DFT results

Q: What does r2SCAN+rVV10 with HSE06 band edges give for R-3m MoB2(01-12) on P63mc InN(10-10) (remark: this method failed a lab check: a barrier's change between two metals on one substrate)?
A: The electron Schottky barrier is -0.771 eV and the hole Schottky barrier is 1.46 eV.

Q: What does r2SCAN+rVV10 with HSE06 band edges give for fcc Cu(100) on top of orthorhombic CaSnO3(010) (remark: this method failed a lab check: a barrier's change between two metals on one substrate)?
A: The electron Schottky barrier is 1.29 eV and the hole Schottky barrier is 2.92 eV.